Calculated properties

B2GP-PLYP-D3(BJ)//ωB97X-D3(BJ) run on dissociation of an isolated FNO molecule into NF and O⁻ upon capture of a free electron (remark: not checked against measurements) finished: thermochemical threshold energy at 0 K = 4.24 eV
DFT-r2SCAN run on wurtzite GaN with Ca on 25% of the cation sites and Zr on 25% of the cation sites, stress-free, one quasi-random Ga24Ca12Zr12N48 cell (remark: not checked against measurements) finished: electromechanical coupling kt² = 17.5 %
ωB97M-V//r²SCAN+rVV10 run on amorphous Si3N4 with 4.3 NH2 and 4.3 NH per nm², reaction [CH3O3S]* + Ru(tmm)(CO)3 → [CH3O3S]Ru(tmm)(CO)2* + CO (Ru(tmm)(CO)3 = tricarbonyl(trimethylenemethane)ruthenium) at a full inhibitor layer of methanesulfonic acid (bound by MeSO3H + NH2* → CH3SO3* + NH3; 3.4 per nm²), 1.16 nm² cell (remark: not checked against measurements; an unconfirmed saddle; its edge-sharing tetrahedra may be unusually reactive; one patch of a glass that a learned potential made; the slab has a lower form) finished: transition-state energy (relative to the separated reactants) = 1.11 eV, activation barrier (from the adsorbed state) = 1.85 eV
HSE06-D3(BJ)//r²SCAN+rVV10 with a ωB97M-V cluster correction run on (101) surface of α-cristobalite SiO2 with a single-silanol density of 4.9 nm⁻², etch step (*O)3SiF + H2O(g) + H2O(g) → (*O)2SiF(OH) + *OH + H2O(g) (H2O breaking the Si-O back bond, with a second H2O as the proton's relay), 1.63 nm² supercell (remark: not checked against measurements; a better way to the gas may need less) finished: desorption energy of the gaseous product = 0.44 eV
r²SCAN+rVV10 run on a free-standing (201) film of 8 cation layers cut from antipolar orthorhombic (Pbca) ZrO2, indexed on a 10.1 × 5.3 × 5.1 Å cell, bare (remark: not checked against measurements) finished: spacing between cation layers 1 and 2 (counted from the surface, mean of both faces) = 1.703 Å, spacing between cation layers 2 and 3 (counted from the surface, mean of both faces) = 1.777 Å, spacing between cation layers 3 and 4 (counted from the surface, mean of both faces) = 1.793 Å, spacing between cation layers 4 and 5 (counted from the surface, mean of both faces) = 1.765 Å
ωB97M-V/SMD//B3LYP-D4 run on third transition state in the aqueous cleavage of the Ge-O bond of GeCl2(OH)-OGeH3 (a cluster model of GeO2) by acid hydrolysis with H3O⁺, 3 further explicit waters, etchant at 1 mol/L, associative path; at this point: H transfer finished: Ge-O Wiberg bond order (bond to the leaving group) = 0.44, intrinsic atomic orbital charge on the central Ge = 1.45 e, intrinsic atomic orbital charge on the leaving O = -0.77 e
r²SCAN+rVV10 run on 1H-WS2 monolayer, free-standing, with two side-by-side S vacancies in the upper S plane and one Ir atom, TS for passing through the sheet (remark: the highest hop lies on one face, not in the crossing) finished: height above the sheet's mid-plane = -3.18 Å, Bader charge of Ir = 0.13 e, Hirshfeld moment of Ir = 0.67 μB, net spin moment = 1 μB, shortest Ir-S distance = 2.25 Å, deformation energy of the sheet = 0.15 eV
r²SCAN with semicore states run on InGaZnO4 with an amorphous structure, O atom (bonded to 1 In, 1 Ga and 1 Zn at 1.83 to 2.06 Å), quenched structure 5, no defects (remark: such values missed their lab check; a learned potential made the glass; the sign means little, as η is near 1) finished: quadrupole coupling C_Q of ¹⁷O = -4.54 MHz
DFT-r2SCAN run on interstitial oxygen in amorphous In2O3, at a site where it rests at charge 0 as a peroxide ion, with O bonded to In at 2.16 Å, In at 2.22 Å, and O bonded to In at 2.11 Å, In at 2.33 Å, In at 2.53 Å, Fermi level at the conduction band minimum, against ½O2 (remark: a learned potential made the glass; not checked against measurements, and a related check on crystals missed; one site in one model) finished: formation energy (charge 0) = 0.71 eV, formation energy (charge -2) = 0.20 eV
harmonic transition-state theory on r²SCAN+rVV10//rev-vdW-DF2 run on reaction of adsorbed AlBr with adsorbed H to form adsorbed Al and adsorbed HBr on W(110) (remark: the same calculation in rev-vdW-DF2 missed its lab check on barriers; probably too high; no saddle, and the path may rise further) finished: log10 of the forward rate constant in s⁻¹ (200 °C, per site at unit coverages) = -12.1, log10 of the forward rate constant in s⁻¹ (300 °C, per site at unit coverages) = -7.4, log10 of the forward rate constant in s⁻¹ (400 °C, per site at unit coverages) = -4.1, log10 of the backward rate constant in s⁻¹ (300 °C, per site at unit coverages) = 12.8
r²SCAN+rVV10 run on TiO2 in the rutile structure with Hf occupying 3 of the Ti sites in 8 formula units, one quasi-random cell, stress-free, space group Imm2 (remark: not checked against measurements) finished: mean bond length of Ti = 1.954 Å, shortest bond of Ti = 1.869 Å, effective coordination number of Ti = 5.6, largest displacement of Ti from its ideal site = 0.19 Å, mean bond length of Hf = 2.065 Å, shortest bond of Hf = 2.049 Å
r²SCAN+rVV10 run on initially bare diamond(100), with symmetric dimers (2×1), after adsorbing 2.0 F per nm², 1.01 nm² cell (remark: r2SCAN+rVV10's magnetism here may be an artefact) finished: mean Bader charge (added F bonded to 1 C) = -0.67 e, mean F-C bond length (added F bonded to 1 C) = 1.364 Å